{"compound": "cubic Y2O3", "system": "Hf_Y–F_O center, charge -2, spin 1, on the Y site with 6 O at a mean 2.28 Å, about C1 symmetry, nucleus: Y with 6 O at 2.28 to 2.35 Å, 3.75 Å from the atom with the most spin", "method": "DD-PBE0 on HSE06 geometries", "remark": "hardly checked against measurements for such a metal; the orbital term is left out, and may be large; the isotropic part lacks core polarization", "isotropic part of the ⁸⁹Y hyperfine tensor [MHz]": -20.6, "axial component b of the ⁸⁹Y hyperfine tensor (where A∥ = a + 2b) [MHz]": -1.08}